Computed values

r2SCAN predicts that the (0001) surface plane of Ac1 B4 C2 La1 in #166 has a surface energy σ of 1.35 J/m².
RPBE gives the (111) surface plane of B6 Mg2 Ni21 in #225 a H adsorption energy (RPBE) of -0.56 eV, a *OH adsorption energy ΔE from RPBE of -0.35 eV and a H adsorption energy minus OH adsorption energy (RPBE) of -0.20 eV.